Computed values

(001) silicon with Hf0.5Zr0.5O2 over an interlayer of SiO2, Hf atom (bonded to 6 O at 1.99 to 2.23 Å; at the SiO2/Hf0.5Zr0.5O2 interface nearest the channel's lower face) in a stack by DFT-HSE06 (remark: one small model of the interface) → ground-state intrinsic atomic orbital charge q_IAO of Hf 1.63 e